First-principles data

Compound; Space group; Case; Functional; Result
hcp scandium; P63/mmc; pressure: 3 GPa; r²SCAN; "ab-plane ρ × λ 14.32 10⁻¹⁶ Ω m²; ρλ along the c-axis 5.002 10⁻¹⁶ Ω m²"
trigonal RuAl (ruthenium aluminide); P3m1; lattice parameters set to AgAl values; r²SCAN; "ab-plane ρ × λ 11.66 10⁻¹⁶ Ω m²; ρλ along the c-axis 26.39 10⁻¹⁶ Ω m²"
tetragonal CsN2; I4/mmm; lattice parameters set to CsO2 values; revPBE; "ab-plane ρ × λ 22.88 10⁻¹⁶ Ω m²; ρλ along the c-axis 12.25 10⁻¹⁶ Ω m²"
rhombohedral AlCu; R-3m; -; LDA; "ab-plane ρ × λ 6.488 10⁻¹⁶ Ω m²; ρλ along the c-axis 9.917 10⁻¹⁶ Ω m²"
tetragonal GeMoSi; P4/nmm; -; r²SCAN; "ab-plane ρ × λ 69.17 10⁻¹⁶ Ω m²; ρλ along the c-axis 53.27 10⁻¹⁶ Ω m²; VRH Poisson's ratio 0.162; longitudinal sound velocity vl (polycrystalline) 7.394 km/s; isotropic aggregate VS 4.697 km/s; Debye temperature from elastic constants 634.9 K"
trigonal Cu2Pt; P-3m1; -; GGA-PBEsol; "ab-plane ρ × λ 7.214 10⁻¹⁶ Ω m²; ρλ along the c-axis 10.64 10⁻¹⁶ Ω m²"
trigonal HfNNb; P3m1; lattice parameters set to HfMoN values; r²SCAN; "ab-plane ρ × λ 29.08 10⁻¹⁶ Ω m²; ρλ along the c-axis 24.52 10⁻¹⁶ Ω m²"
PdTe2; P-3m1; +2.4% biaxial strain in the (0001) plane; r²SCAN; "ab-plane ρ × λ 13.87 10⁻¹⁶ Ω m²; ρλ along the c-axis 16.80 10⁻¹⁶ Ω m²; energy relative to the unstrained structure 10.85 meV atom⁻¹; average in-plane stress (tensile positive) 2.844 GPa"
cubic W (tungsten); Im-3m; +1% isotropic strain within the (111) plane; LDA; "ab-plane ρ × λ 7.717 10⁻¹⁶ Ω m²; ρλ along the c-axis 7.505 10⁻¹⁶ Ω m²; energy relative to the unstrained structure 4.952 meV atom⁻¹; average in-plane stress (tensile positive) 5.333 GPa"
CuAl3; I4/mmm; -; GGA-PBEsol; "ab-plane ρ × λ 5.920 10⁻¹⁶ Ω m²; ρλ along the c-axis 6.672 10⁻¹⁶ Ω m²"
tetragonal IrRu; P4/mmm; -; PW91; "ab-plane ρ × λ 3.833 10⁻¹⁶ Ω m²; ρλ along the c-axis 4.052 10⁻¹⁶ Ω m²"
Ti2WRu3; P4/mmm; -; GGA-PBEsol; "ab-plane ρ × λ 9.298 10⁻¹⁶ Ω m²; ρλ along the c-axis 11.32 10⁻¹⁶ Ω m²; VRH Poisson's ratio 0.312; longitudinal sound velocity vl (polycrystalline) 6.065 km/s; isotropic aggregate VS 3.173 km/s; Debye temperature from elastic constants 435.9 K"